Calculated properties

AsNb<sub>2</sub>P (space group Imm2, no. 44), As-site S (SAs), site fraction 1/9 / r2SCAN / density of electronic states g(E) within roughly 0.4 eV on either side of the Fermi level: 0.259 states/eV per atom